Computed values

sodium bismuth tin oxide (NaBiSn2O6) (R3, #146), neutral V_Sn center (site 1 of 2), periodic cell with 30 atoms / PBE0@PBE / computed energy separation between the highest filled and lowest empty states 2.066 eV
CGa2O (P3m1, #156), neutral Ga_i center, periodic cell with 36 atoms / LDA / electronic DOS in a window of about ±0.4 eV centered on the Fermi energy 0.071 states/eV per atom
Ge2Si (Pmn21, #31), neutral V_Ge center (next to 4 Si), periodic cell with 24 atoms / r²SCAN / average outward displacement of the defect's nearest neighbors -0.613 angstrom / maximum host-atom displacement 2.174 angstrom
aluminum hydride (AlH3) (Pnnm, #58), (010) facet, d_slab = 3.7 Å / PBEsol+D3(BJ) / CBM depth below vacuum 3.06 eV
BiSbTe3 (R3m, #160), 2D slab, 2-layer / PBE+D3(BJ) / nearest-neighbor distance averaged over all atoms 3.057 angstrom / out-of-plane distance between the outermost atoms 17.56 angstrom / average layer-to-layer distance 10.10 angstrom
matlockite-type BaClF (P4/nmm, #129), neutral V_Ba center, relative to the pure elements, supercell of 24 atoms / PBE / formation energy E_f 11.04 eV
CsPbBr3 (I4/mcm), (100) surface, 12.2 Å film / PBEsol / CBM depth below vacuum 3.64 eV
zirconium oxide (ZrO2) (P42/nmc, #137), (100) facet, d_slab = 7.2 Å / PBEsol / CBM depth below vacuum 2.45 eV [lab value: ZrO2 (phase not stated): electron affinity 2.07 eV]
cubic AsGa(110) slab, d_slab = 6.0 Å / r²SCAN (remark: doubtful: it includes the strain energy of another functional's geometry) / E_surf 0.76 J/m2 [lab value: surface energy 0.73 J/m² (single crystal, (110) face, indentation bend fracture)]
rock-salt BaO (Fm-3m) / PBE+D3(BJ) / longitudinal sound velocity vl (polycrystalline) 4.691 km/s / transverse wave speed cT in a polycrystalline solid 2.700 km/s / ΘD (elastic) 319.0 K [lab value: longitudinal speed of sound 4.528 km/s (rock salt, 296 K, adiabatic, Hill average of single-crystal constants, ultrasonic pulse), transverse speed of sound 2.43 km/s (rock salt, 298 K, adiabatic, Hill average of single-crystal constants, ultrasonic pulse), Debye temperature 297 K (rock salt, 296 K, from elastic constants, Hill average of single-crystal constants)]
SnGeTeSe (Cm) / r²SCAN / ρ_calc 5.824 g cm⁻³ / nearest-neighbor distance averaged over all atoms 2.753 angstrom / cell parameter a 14.21 angstrom / lattice parameter b 4.204 angstrom / c-axis length 7.791 angstrom / conventional unit cell angle β 102.7 degrees
Heusler AlAu2Mn(110) slab, d_slab = 6.8 Å / PBE / electronic DOS in a window of about ±0.2 eV centered on the Fermi energy 0.492 states/eV per atom / spin polarization around the Fermi energy -17.15 % / largest local magnetic moment (spin contribution) 4.082 μB